Computed values

GaAl2BP4 (11-20) (space group P3m1), thickness t = 5.5 Å by PBEsol => ionization energy 5.10 eV
Ti2TaNbC4 (space group P4mm) by MACE-MPA-0 (machine-learned potential) (remark: without LO-TO splitting) => top optical phonon 645 cm-1